DFT results

Crystal	Symmetry	Functional	Incompressibility [GPa]
orthorhombic intermetallic BaCa2Bi2	#36	MACE-MPA-0 (machine-learned potential)	28